Computed values

Zr$_2$ZnIn [No. 123], (110) surface plane, 6.4 Å thick layer
functional: DFT-HSE06
calculated bandgap: 0.00 eV

SnPtO$_4$ [No. 12]
functional: HSE06+D3
calculated bandgap: 3.86 eV

Nb3Pd2 [I4/mmm], (101) surface, 5.5 Å film
functional: DFT-HSE06
calculated bandgap: 0.00 eV

MgY2Te4 [C2/m]
functional: DFT-HSE06
calculated bandgap: 1.62 eV

Hf2Zr2C3 [P-1], (001) surface, 11.2 Å film
functional: DFT-HSE06
calculated bandgap: 0.00 eV

HfPtCuIn [No. 216]
functional: DFT-r2SCAN
calculated bandgap: 0.00 eV

NaLiZnO$_2$ [No. 12], (100) surface plane, 15.8 Å thick layer
functional: r2SCAN+D3(BJ)
calculated bandgap: 2.31 eV

Y$_2$Cu$_2$Ga [No. 71]
functional: DFT-HSE06
calculated bandgap: 0.00 eV

SrMnGe [No. 129], (100) surface plane, 6.0 Å thick layer
functional: DFT-HSE06
calculated bandgap: 0.00 eV

FeSi$_4$As$_4$ [No. 1]
functional: DFT-r2SCAN
calculated bandgap: 1.18 eV

CsLuTe$_2$ [No. 166], (11$\bar{2}$0) surface plane, 6.6 Å thick layer
functional: r2SCAN+SOC
calculated bandgap: 1.40 eV

Pt$_8$Ge [No. 139], (110) surface plane, 11.7 Å thick layer
functional: DFT-HSE06
calculated bandgap: 0.00 eV

BaCoAuP [No. 129], (100) surface plane, 7.6 Å thick layer
functional: DFT-HSE06
calculated bandgap: 0.00 eV

Ca2LaYGa4Si2Ge2 [C2/m]
functional: DFT-HSE06
calculated bandgap: 0.00 eV

Nb2Pd4TlGa [Pmmm]
functional: optB88-vdW
calculated bandgap: 0.00 eV

CdSiP$_2$ chalcopyrite
functional: DFT-HSE06
calculated bandgap: 2.06 eV
experiment: band gap 2.2 eV